Simulation summary

formula  symmetry  system  theory  result
TiW3S6Se2  R-3m  -  AM05  cell volume per atom 17.8 Å³ per atom
Li2CdSTe  P3m1  +3% biaxial strain in the (0001) plane  r²SCAN  hole conductivity effective mass (directional harmonic mean) 0.443 m₀; energy relative to the unstrained structure 8.717 meV per atom; mean biaxial stress (tension positive) 1.990 GPa
CaZn7O12  Im-3  on the lattice of CaMn7O12  GGA-PBEsol  avg. NN distance rNN 1.934 Å; mean first-shell distance at the Zn site 1.936 Å
NaFeF6  #148  -  PET-OMat-S (machine-learned potential)  cell volume per atom 13.3 Å³ per atom